Calculated properties

1. YAg₂Al intermetallic (P6₃/mmc): rMS-RPBEl density of states within about 0.2 eV of the Fermi energy 0.522 states/eV per atom
2. manganese gallium germanide Mn₂GaGe (I4mm): HSE12s (remark: doubtful: it relaxed to a cell whose proportions differ from the given one's by over 8%) density of states within about 0.2 eV of the Fermi energy 0.331 states/eV per atom, spin polarization around the Fermi energy -20.23 %, largest local spin magnetic moment μ_spin 4.430 Bohr magnetons
3. zirconium nickel oxide Zr₃NiO (Cmcm), under biaxial strain of +0.75% in the (010) plane: r²SCAN+rVV10 density of states within about 0.2 eV of the Fermi energy 0.653 states/eV per atom, E_strain 1.715 meV per atom, mean in-plane stress (negative in compression) 2.228 GPa
4. Co₃CuAl₂ intermetallic (P4mm), under biaxial strain of -1.5% in the (001) plane: hybrid DFT (HSE06) density of states within about 0.2 eV of the Fermi energy 0.292 states/eV per atom, spin polarization around the Fermi energy -16.33 %, largest local spin magnetic moment μ_spin 1.889 Bohr magnetons, E_strain 6.492 meV per atom, mean in-plane stress (negative in compression) -3.176 GPa
5. Y₃AsTe₂ (P-3m1), under biaxial strain of +1.5% in the (0001) plane: hybrid DFT (HSE06) density of states within about 0.2 eV of the Fermi energy 0.396 states/eV per atom, E_strain 3.914 meV per atom, mean in-plane stress (negative in compression) 1.491 GPa
6. VIr2Zn (P4/mmm), at 2 GPa: DFT-PBEsol density of states within about 0.2 eV of the Fermi energy 0.744 states/eV per atom, ⟨v_F⟩ 5.092 10⁵ m/s
7. V₂Pt₃ intermetallic (I4/mmm): optB86b-vdW density of states within about 0.2 eV of the Fermi energy 0.703 states/eV per atom
8. scandium gallium oxide Sc₆Ga₂O (Fm-3m), using the Sc₆Al₂O cell parameters: TM density of states within about 0.2 eV of the Fermi energy 1.063 states/eV per atom
9. Ag8CuNi (Cmmm), -1.5% biaxial strain in the (001) plane: DFT-PBEsol density of states within about 0.2 eV of the Fermi energy 0.329 states/eV per atom, E_strain 3.091 meV per atom, mean in-plane stress (negative in compression) -2.215 GPa
10. TiAgGa₂ intermetallic (P4/mmm): optB86b-vdW density of states within about 0.2 eV of the Fermi energy 0.455 states/eV per atom, ⟨v_F⟩ 4.733 10⁵ m/s
11. La₂Co₄Ge₃As (Amm2): hybrid DFT (HSE06) density of states within about 0.2 eV of the Fermi energy 0.166 states/eV per atom, spin polarization around the Fermi energy 54.44 %, largest local spin magnetic moment μ_spin 1.858 Bohr magnetons
12. tin silicide SnSi₂ (Imma), -2.25% equibiaxial strain in (001), other strain components zero: DFT-PBEsol density of states within about 0.2 eV of the Fermi energy 0.170 states/eV per atom, E_strain 12.83 meV per atom, mean in-plane stress (negative in compression) -3.787 GPa